Computed values

With r2SCAN, we obtain for Ir diffusion along the Rh(111)/Ti-terminated TiN(111) coincidence interface (matched at 16:13 surface cells, rotated by 13.9°, TiN strained by -0.4% and -0.4%) (remark: this method missed its lab check; an idealized interface; metastable, as the host can rebuild around the defect) a total activation energy for diffusion along [$\bar{1}$01] of 3.40 eV, a total activation energy for diffusion along [1$\bar{2}$1] of 3.40 eV, an activation energy in the easiest direction minus the bulk value of -0.67 eV and an E$_{a}$,gb(min) − E$_{a}$,bulk + ΔE$_{seg}$ of -0.73 eV.
With harmonic transition-state theory on optB88-vdW//rev-vdW-DF2, we obtain for the splitting of surface-bound SiHCl$_{3}$ into adsorbed SiHCl$_{2}$ and one chlorine adatom on the silicon-terminated (112) face of tetragonal MoSi$_{2}$ precovered with 5.6 iodine atoms per square nanometer (1.24 nm² cell) (remark: the same calculation in rev-vdW-DF2 missed its lab check on clean surfaces' barriers; the barrier may be too high, as the path starts above the reactants' lowest state; the surface itself rearranges; the layer rearranges into a higher form than its reference, and a lower one may exist; the search may have missed a lower arrangement of the layer) a log10 of the reactive sticking probability at 300 °C, assuming no blocking by the layer of -15.5.
With LAK on r²SCAN geometries, we obtain for an O atom (bonded to 1 Ga and 3 Zn; 3.43 Å from the defect) at an O vacancy holding one H (charge +1; as H on metal; the missing O was bonded to 2 Ga and 1 Zn; nearest metals Ga at 2.1 Å, Zn at 2.3 Å, Ga at 2.4 Å, Ga at 3.0 Å and Zn at 3.2 Å) in a-Ga-Zn-O (cation ratio Ga:Zn = 1:2) (remark: such values missed their lab check; a learned potential made the glass; includes a lasting rearrangement of the glass) a ¹⁷O QCC (C_Q) of 3.37 MHz.
Calculations on the abstraction TS for TaCl$_{5}$(g) + GeH$_{3}$(g) → TaCl$_{4}$(g) + GeH$_{3}$Cl(g) (doublet path) with ωB97X-D3(BJ) yield an absolute frequency of the imaginary mode of 41 1/cm, a d(Ta–Ge) of the additional bond between the reactants of 2.85 angstrom, an order of the additional tantalum-germanium bond between the two reacting species from Mayer analysis of 0.51, a net charge of the first reactant fragment from Hirshfeld population analysis of -0.13 e and a fragment spin population of reactant 1 of 0.55.
With r2SCAN, we obtain for a Ga atom (bonded to 4 O; to 5 O without the defect; 1.76 Å from the defect) at an O vacancy (charge 0; the missing O was bonded to 2 Ga and 1 Zn; nearest metals Ga at 1.4 Å, Zn at 1.7 Å, Ga at 1.8 Å, Zn at 3.3 Å and Ga at 3.5 Å) in a-Ga-Zn-O (cation ratio Ga:Zn = 2:1) (remark: not checked against measurements; a learned potential made the glass; with the core hole its sign may differ) an initial-state contribution to the Ga 1s binding energy shift from the average over Ga atoms in the defect-free film of 0.35 eV and an initial-state contribution to the Ga 1s binding energy shift, referenced to the same atom with no defect present of 0.46 eV.
Calculations on a single interstitial Ag atom in a-SiBCN:H with 8% H (Fermi level at mid-gap) with HSE06 on r²SCAN geometries (remark: not checked against measurements; the glass is a bond-switching model; no lower charge was tried; the guest binds to a flaw of the glass in some cells) yield a most stable charge state of 1 e.
With rev-vdW-DF2 on r²SCAN+rVV10 geometries, we obtain for lone scandium atom on a free-standing one-layer h-BN membrane with a 21.8° pentagon/heptagon tilt grain boundary of the N-N bonded type (remark: the same calculation in r2SCAN+rVV10 missed its lab check; the highest hop lies on one face, not in the crossing) a saddle-point energy for passing through, measured from the free-atom limit of 0.01 eV and an energy relative to an adatom on the pristine sheet at the transition state for passing through of 0.55 eV.
Calculations on lanthanum substituting for cadmium in Mg$_{3}$CdTe$_{4}$ [P$\bar{4}$3m, #215] (an ordered alloy, with the pure elements as reservoirs) with r²SCAN+rVV10 with HSE06 band edges (remark: not checked against measurements) yield a formation energy with the Fermi level at midgap of -1.72 eV and a defect charge state q (E$_{F}$ at midgap) of 1 e.
With DD-PBE0 on HSE06 geometries, we obtain for a pair made of fluorine substituting for oxygen and yttrium substituting for zirconium in zircon (ZrSiO$_{4}$) (charge +1, spin 1/2, about C1 symmetry, nucleus: Zr with 8 O at 2.07 to 2.31 Å, 2.2 Å from the atom with the most spin) a C$_{Q}$(⁹¹Zr) of -16.8 MHz and a net unpaired spin inside the atomic Voronoi polyhedron of -0.014 electrons.
Calculations on a pair made of substitutional gold and a lithium interstitial in Si (charge -1, spin 1/2, about C1 symmetry, nucleus: Si with 4 Si at 2.36 to 2.37 Å, 5.85 Å from the atom with the most spin) with r²SCAN on HSE06 geometries yield a net unpaired spin inside the atomic Voronoi polyhedron of 0.035 electrons.
With transition-state theory on RPBE//r²SCAN+rVV10, we obtain for the etch step (*O)SiF3 + ClF3(g) → *OClF2 + SiF4(g) (ClF3 breaking the last Si-O back bond; once the site has reacted with 1 HF) on α-quartz SiO$_{2}$(0001) surface with 9.7 geminal OH groups per nm² (1.44 nm² cell) (remark: r2SCAN+rVV10 missed its lab check on barriers; a lower path may exist) a log₁₀ of the barrier-crossing rate (s⁻¹ per free site) from the gas phase at 25 °C and 1 Torr of -35.9, a log₁₀ of the barrier-crossing rate (s⁻¹ per free site) from the gas phase at 250 °C and 1 Torr of -20.7 and a log₁₀ of the barrier-crossing rate (s⁻¹ per free site) from the gas phase at 600 °C and 1 Torr of -12.4.
Calculations on a bilayer of GaSe-type GaInS2 (S-Ga-In-S from the bottom) on PtSe2 in AbC AbbA stacking (sites lettered from the bottom, anions in capitals, strained to a common lattice) with rev-vdW-DF2 (remark: not checked against measurements) yield a VBM energy with the top-side vacuum level set to zero of -5.950 eV and a conduction band minimum relative to the top vacuum level of -4.748 eV.
With r²SCAN+rVV10, we obtain for a C atom (in C5H7O2; bonded to H and 2 C) of reacted acetylacetone (enol) (split into C5H7O2 (on Hf) and H (on O)) on clean amorphous HfO$_{2}$ (coverage 0.84 per nm²) (remark: one small patch, and a learned potential made the glass; other products may be lower) a C-H bond distance of 1.08 angstrom, a shortest C-C bond distance of 1.40 angstrom, a largest bonded C–C distance of 1.41 angstrom and a z − z(top heavy atom of the adsorbate-free surface) of 1.7 angstrom.
With r2SCAN, we obtain for Pca2₁ Hf$_{0.75}$Zr$_{0.25}$O$_{2}$ with 12.5% Gd on cation sites, compensated by vacancies on 3.12% of O sites (stress-free, one quasi-random Hf21Zr7Gd4O62 cell, uniform polarization reversal through the tetragonal structure) (remark: not checked against measurements) an energy barrier to polarisation reversal, ΔE$_{b}$ of 41.7 meV per formula unit, a relative energy of the reversed state (initial state = 0, dopants not redistributed) of 37.4 meV per formula unit and a P$_{s}$ along c (ΔP/2) of 35.7 μC/cm2.
Calculations on Ta(CH$_{3}$)$_{3}$(NH)Cl$_{2}$* dissociation into Ta(CH$_{3}$)$_{2}$(NH)Cl$_{2}$* + CH$_{3}$* on the nitrogen-terminated (10$\bar{1}$1) surface of ε-TaN with r²SCAN+rVV10//rev-vdW-DF2 (remark: this method puts whole depositions too far uphill) yield a surface reaction energy ΔE, each adsorbate in its own cell of -1.83 eV.
With ωB97M-V/SMD//B3LYP-D4 with 12 explicit outer waters, we obtain for the aqueous equilibrium [Ta(C2O4)(OH)4]⁻ + C2H2O4 ⇌ [Ta(C2O4)2(OH)2(H2O)]⁻ + H2O (ligand, in any protonation state: oxalate) (remark: not checked against measurements, and ωB97M-V/SMD's mean absolute error on binding constants is 2.5 log units) a log K at 25 °C of 4.8 and a standard-state reaction Gibbs free energy (25 °C) of -27.1 kJ/mol.